Simulation summary

Th diffusion along the coincidence interface of Ir(111) with N-terminated WC-type TaN(0001), matched at 16:13 surface cells, rotated by 13.9°, TaN strained by 2.7% and 2.7%; RPBE (remark: the same calculation in r2SCAN missed its lab check; an idealized interface); thorium interstitial or interstitialcy migration barrier in the [1-21] direction 2.79 eV